DFT results

Crystal  Symmetry  Case  Functional  Remark  Result
ordered W₀.₆₂₅Mo₀.₃₇₅  R32  neutral V_Mo defect, calculated in a cell of 32 atoms  r2SCAN  -  density of states N(E) averaged over approximately EF ± 0.4 eV 0.527 states/eV per atom
Mo₃Zn₂O₈  P6₃mc  Cr_Zn defect (4-fold site), on 1 of 4 sublattice sites  PBEsol  doubtful: the moment doesn't fit the electron count, so bands are partly filled on this k-mesh  density of states N(E) averaged over approximately EF ± 0.4 eV 0.252 states/eV per atom; spin polarization P close to the Fermi level 31.39 %; M_tot per cell 2.904 μ_B; maximum spin magnetic moment on a single atom 2.038 μ_B
In₃Pd₄Hf  I4/mmm  neutral V_Pd defect, calculated in a cell of 32 atoms  HSE06  -  density of states N(E) averaged over approximately EF ± 0.4 eV 0.259 states/eV per atom
GaIn₄AsSb₄  R3m  neutral As_In defect (site 1 of 4), calculated in a cell of 30 atoms  HISS  -  density of states N(E) averaged over approximately EF ± 0.4 eV 0.082 states/eV per atom
ordered Mg₀.₂₅Zn₀.₇₅Pd  P4/mmm  -  r2SCAN  -  density of states N(E) averaged over approximately EF ± 0.4 eV 0.249 states/eV per atom
Co3Si  P63/mmc  Re substituting for Co, 1 in 18  r2SCAN+rVV10  -  density of states N(E) averaged over approximately EF ± 0.4 eV 1.040 states/eV per atom
PtHf₂Ge₂  C2/m  Fe_Pt defect, dopant: Fe, 16.7%  rev-vdW-DF2  -  density of states N(E) averaged over approximately EF ± 0.4 eV 0.426 states/eV per atom
In₃Rh₂Ti₃  P6̄2m  neutral In_Ti defect, calculated in a cell of 24 atoms  PBEsol  -  density of states N(E) averaged over approximately EF ± 0.4 eV 0.662 states/eV per atom
Sn₃Au₃CuIn₂  P3m1  neutral Au_In defect (4-fold site), calculated in a cell of 36 atoms  vdW-DF-cx  -  density of states N(E) averaged over approximately EF ± 0.4 eV 0.358 states/eV per atom
Heusler AlRu₂Nb  -  Au_Nb defect, on 1 of 8 sublattice sites  WC  -  density of states N(E) averaged over approximately EF ± 0.4 eV 0.294 states/eV per atom
VTiSi₄  C2/m  -  GAM  -  density of states N(E) averaged over approximately EF ± 0.4 eV 0.496 states/eV per atom
In₅RhSc  P4/mmm  neutral In_Sc defect, calculated in a cell of 28 atoms  r2SCAN+D3(BJ)  -  density of states N(E) averaged over approximately EF ± 0.4 eV 0.356 states/eV per atom
Y₂BaS₃  P3̄m1  -  AM05  -  density of states N(E) averaged over approximately EF ± 0.4 eV 0.401 states/eV per atom
Pt₃Y₈PSe₄  R3̄m  neutral V_Se defect (site 2 of 2), calculated in a cell of 32 atoms  r2SCAN-L  -  density of states N(E) averaged over approximately EF ± 0.4 eV 0.699 states/eV per atom
Al₆Au₂Ba₂Si₃  I4mm  -  HSE06  -  density of states N(E) averaged over approximately EF ± 0.4 eV 0.255 states/eV per atom
Ba2NiP  R3m  Sr substituting for Ba (site 2 of 2), 1 in 14  HSE06  -  density of states N(E) averaged over approximately EF ± 0.4 eV 0.364 states/eV per atom
UAsTe  P4/nmm  Se substituting for Te, 1 in 8  r2SCAN  -  density of states N(E) averaged over approximately EF ± 0.4 eV 0.990 states/eV per atom; spin polarization P close to the Fermi level 82.49 %; M_tot per cell 20.19 μ_B; maximum spin magnetic moment on a single atom 2.445 μ_B
NiCoHfSi₃  R3m  neutral Coᵢ defect, calculated in a cell of 24 atoms  r2SCAN  -  density of states N(E) averaged over approximately EF ± 0.4 eV 0.324 states/eV per atom
TiPd5Sb  P4/mmm  neutral Ti vacancy, 28-atom cell  HSE06  -  density of states N(E) averaged over approximately EF ± 0.4 eV 0.241 states/eV per atom
Ag₃TeS₃  P2₁/m  P_S defect (site 3 of 3), on 1 of 12 sublattice sites  r2SCAN  -  density of states N(E) averaged over approximately EF ± 0.4 eV 0.182 states/eV per atom
PtNi5Al6  P4/mmm  -  AM05  -  density of states N(E) averaged over approximately EF ± 0.4 eV 0.415 states/eV per atom
Y₈P₄Se₃  C2/m  -  r2SCAN  -  density of states N(E) averaged over approximately EF ± 0.4 eV 0.349 states/eV per atom
Ni₃Cu₃Sb₂  Fmmm  -  SG4  -  density of states N(E) averaged over approximately EF ± 0.4 eV 0.606 states/eV per atom
RhCu₂Se₄  P2/m  -  PBEsol  -  density of states N(E) averaged over approximately EF ± 0.4 eV 0.386 states/eV per atom
Ni₉Ti₂Zr  R3̄m  -  HSE06  -  density of states N(E) averaged over approximately EF ± 0.4 eV 0.186 states/eV per atom
Ni₅PdPt₂  R3m  -  AM05  -  density of states N(E) averaged over approximately EF ± 0.4 eV 1.494 states/eV per atom; spin polarization P close to the Fermi level -59.03 %; maximum spin magnetic moment on a single atom 0.750 μ_B
NpNi2  C2/m  -  OFR2  -  density of states N(E) averaged over approximately EF ± 0.4 eV 1.566 states/eV per atom; maximum spin magnetic moment on a single atom 3.253 μ_B
Zn₄Sc₃Si₂  P31m  Ge_Si defect, on 1 of 6 sublattice sites  r2SCAN  -  density of states N(E) averaged over approximately EF ± 0.4 eV 0.350 states/eV per atom
θ-TaN  P-6m2  Nb substituting for Ta, 12.5% Nb  vdW-DF  -  density of states N(E) averaged over approximately EF ± 0.4 eV 0.068 states/eV per atom
Ba2Pd6GeAs  R-3m  neutral Ba vacancy, 30-atom cell  PBEsol  -  density of states N(E) averaged over approximately EF ± 0.4 eV 0.388 states/eV per atom
Ga₂Mn₂Y₂B  C2/m  -  r2SCAN+rVV10  -  density of states N(E) averaged over approximately EF ± 0.4 eV 0.582 states/eV per atom
Pd₅Ba  P6/mmm  Sr_Ba defect, on 1 of 6 sublattice sites  v2-sregTM  -  density of states N(E) averaged over approximately EF ± 0.4 eV 0.867 states/eV per atom